PBEsol+D3(BJ) predicts that zinc-blende BP [F-43m] (-3% biaxial strain in the (111) plane) has a hole mass (harmonic mean over directions) of 0.282 m_e, an energy relative to the unstrained cell of 32.14 meV/atom and a mean in-plane stress, positive in tension of -15.91 GPa.

PBEsol predicts that TaNb [Pm-3m] has an energy of formation of 0.0 eV/atom.

PBEsol gives TiTaW2 [Cmm2] a bulk modulus of 224 GPa.

In experiments on SrPd2As2 (I4/mmm), a = 4.383, c = 10.179 Å. r²SCAN predicts that SrPd2As2 [I4/mmm] has a lattice constant a of 4.396 Å, a lattice constant c of 10.32 Å, a density of 7.501 g/cm³ and a mean distance to the nearest neighbour of 2.716 Å.